{"compound": "TiRhCu", "space_group": "I4mm, No. 107", "method": "MACE-MPA-0 (machine-learned potential)", "E_form [eV per atom]": -0.50}
{"compound": "LaTiN2", "space_group": "P4/mmm, No. 123", "method": "PET-OMat-S (machine-learned potential)", "E_form [eV per atom]": -1.37}
{"compound": "VZrS3Se", "space_group": "Cm, No. 8", "method": "HSE06+D3(BJ)", "E_form [eV per atom]": -1.37}
{"compound": "Sn2WS5Se", "space_group": "P3m1, No. 156", "method": "r2SCAN+rVV10", "E_form [eV per atom]": -0.50}
{"compound": "TaNb3Mo4", "space_group": "Pmm2", "method": "PET-OMAD-S (machine-learned potential)", "E_form [eV per atom]": 0.04}
{"compound": "SrPb3O4", "space_group": "I4mm, No. 107", "method": "LDA", "remark": "doubtful: it relaxed to a cell whose proportions differ from the given one's by over 8%", "E_form [eV per atom]": -1.73}
{"compound": "HfZrTi2As2", "space_group": "I4mm", "method": "LDA", "E_form [eV per atom]": -1.05}
{"compound": "NbAuAl2", "space_group": "P4/mmm, No. 123", "method": "LDA", "E_form [eV per atom]": -0.32}